First-principles data

According to PBE+D3(BJ), a sheet of AuAlSe2 (space group No. 31) (2 layers) has an electron affinity χ of 4.26 eV.
According to DFT-PBE, the BaCuP(11-20) surface (space group No. 194) (8.5 Å film) has an electron affinity χ of 2.37 eV.
At the RPBE level, the HfPtS2Se2(110) surface (space group No. 44) (10.6 Å film) shows an electron affinity χ of 5.31 eV.
According to HSE06@PBE, a sheet of Bi3SbTe6 (space group No. 6) (3 layers) (remark: doubtful) has an electron affinity χ of 4.31 eV.
According to SCAN, the (11-20) surface of wurtzite CdTe (space group P63mc) (13.8 Å film) has an electron affinity χ of 3.84 eV. Experiment gives CdTe (cubic, F-43m) an electron affinity of 4.28 eV.
At the DFT-PBE level, the ZnSiS3(010) surface (space group No. 9) (5.6 Å film) shows an electron affinity χ of 4.62 eV.
At the HSE06@PBE level, a sheet of ordered Hf0.5Zr0.5Se2 (space group No. 12) (2 layers) shows an electron affinity χ of 4.78 eV.
According to DFT-HSE06, the ordered ZnS0.5Se0.5(11-20) surface (space group No. 160) (7.9 Å film) has an electron affinity χ of 3.38 eV.